Formula	Space group	System	Functional	Result	measured
ordered In0.5Al0.5Sb	I-42d, no. 122	-	GGA-PBEsol	cell length a 6.339 angstrom; length of lattice vector c 12.66 angstrom; crystallographic density Dx 5.031 g/cm³; average nearest-neighbor distance 2.709 angstrom; minimum interatomic distance 2.672 angstrom	-
BaPtP	P213, no. 198	Te_P center, 1/8 substitution	GGA-PBE	cell length a 6.675 angstrom; ⟨dNN⟩ (dopant site, 3-fold coordination) 2.743 angstrom; volume change per atom 3.649 %	-
TiRuTe	F-43m, no. 216	-	r²SCAN	cell length a 6.106 angstrom; crystallographic density Dx 8.069 g/cm³; average nearest-neighbor distance 2.644 angstrom; minimum interatomic distance 2.644 angstrom	-
magnesium gallium oxide	I41/amd, no. 141	Ge_Ga center, 1/8 substitution	GGA-PBE	cell length a 6.013 angstrom; length of lattice vector c 8.508 angstrom; ⟨dNN⟩ (dopant site, 6-fold coordination) 2.039 angstrom; volume change per atom 1.712 %	-
BaAl4	I4/mmm, no. 139	Si_Al center (4-fold site), 5% Si substitution	GGA-PBEsol	cell length a 4.531 angstrom; length of lattice vector c 11.10 angstrom; ⟨dNN⟩ (dopant site, 4-fold coordination) 2.620 angstrom; volume change per atom -0.581 %	-
PbSiGe2	P-4m2, no. 115	-	GGA-PBE	cell length a 4.208 angstrom; length of lattice vector c 6.107 angstrom	-
beta-caesium chloride	-	-	GGA-PBEsol	cell length a 6.890 angstrom; crystallographic density Dx 3.420 g/cm³; average nearest-neighbor distance 3.445 angstrom; minimum interatomic distance 3.445 angstrom	a = 7.02 Å (halite type, high-temperature phase), density 3.23 g/cm³ (halite type, high-temperature phase)
In2AlP3	P-3m1, no. 164	-	GGA-PBEsol	cell length a 3.765 angstrom; length of lattice vector c 9.219 angstrom; crystallographic density Dx 5.129 g/cm³; average nearest-neighbor distance 2.627 angstrom; minimum interatomic distance 2.550 angstrom	-
niobium disilicide	P3112, no. 151	-	GGA-PBEsol	cell length a 4.766 angstrom; length of lattice vector c 6.570 angstrom	-
W2MoSi6	Fmmm, no. 69	Zr_W center, 1/6 substitution	GGA-PBE	cell length a 4.586 angstrom; unit-cell edge length b 7.954 angstrom; length of lattice vector c 13.76 angstrom; ⟨dNN⟩ (dopant site, 10-fold coordination) 2.690 angstrom; volume change per atom 2.197 %	-
ordered Zr0.5Ti0.5Si0.75Ge0.25	P1, no. 1	-	GGA-PBEsol	cell length a 3.677 angstrom; unit-cell edge length b 5.170 angstrom; length of lattice vector c 7.281 angstrom	-
Sn2S3Se	Cm	-	r2SCAN+D3(BJ)	cell length a 24.95 angstrom; unit-cell edge length b 3.704 angstrom; length of lattice vector c 6.403 angstrom	-